First-principles data

formula  space group  system  theory  remark  result
ordered InTe0.5Se0.5  -  isolated sheet, biaxially strained in plane by -1%  GGA-PBE  without LO-TO splitting  top optical phonon 206 cm-1
ordered Ba0.5Sr0.5CuO2  No. 38  +0.8% uniaxial deformation along [100]  MACE-MPA-0 (machine-learned potential)  -  energy relative to the unstrained cell 0.449 meV/atom; uniaxial stress, positive in tension 1.121 GPa
Mg7ZnO8  P2/m  -  GGA-PBE  -  hole mass (harmonic mean over directions) 2.507 m_e
lithium niobite (LiNbO2)  -  external pressure of 4.5 GPa  PBE+SOC  -  hole mass (harmonic mean over directions) 0.663 m_e